Simulation summary

* NaLi2F3 (space group Immm), at 1.5 GPa: PBEsol (remark: without LO-TO splitting) maximum zone-center phonon frequency (no LO-TO splitting) 443 cm-1
* Mg3Hg3Zn2S8 (space group C2/m): MACE-MPA-0+D3(BJ) (machine-learned potential) (remark: without LO-TO splitting) maximum zone-center phonon frequency (no LO-TO splitting) 378 cm-1
* TaBaSbO₆ (space group #216): PBEsol (remark: without LO-TO splitting) maximum zone-center phonon frequency (no LO-TO splitting) 884 cm-1
* indium oxide In₂O (space group #224): MACE-MPA-0 (machine-learned potential) (remark: without LO-TO splitting) maximum zone-center phonon frequency (no LO-TO splitting) 236 cm-1
* HfSSe (space group #12): PBE+D3(BJ) (remark: without LO-TO splitting) maximum zone-center phonon frequency (no LO-TO splitting) 309 cm-1
* titanium tantalum carbide TiTaC₂ (space group #59), +1.5% [001]/[100] shear strain: r2SCAN (remark: without LO-TO splitting) maximum zone-center phonon frequency (no LO-TO splitting) 680 cm-1
* Ni-Cu compound NiCu₂ (space group #225): PET-MAD-S 1.6 (machine-learned potential) (remark: without LO-TO splitting) maximum zone-center phonon frequency (no LO-TO splitting) 275 cm-1
* lead ruthenium titanium oxide Pb₂RuTiO₆ (space group #87): SevenNet-0 (machine-learned potential) (remark: without LO-TO splitting) maximum zone-center phonon frequency (no LO-TO splitting) 698 cm-1